crystal; system; theory; remark; result
corundum (Al2O3); Si–Zr complex (Si(Al)–Zr(Al)), defect charge -1, electron spin 1/2, point symmetry ~C1; r²SCAN on HSE06 geometries; this charge is never the stable one; "total net spin on aluminum atoms 0.06 electrons; total net spin on oxygen atoms 0.30 electrons; total net spin on silicon atoms 0.02 electrons; total net spin on zirconium atoms 0.61 electrons"
SiI2N(CH3)2* → SiIN(CH3)2* + I* on the Si/Ti-terminated C54-TiSi2(131) surface (lattice parameters a < b < c); -; rev-vdW-DF2; "not checked against measurements; an adsorbate has partly split; a bond is so stretched that an adsorbate may be little more than its pieces"; ΔrE for separately adsorbed species -1.32 eV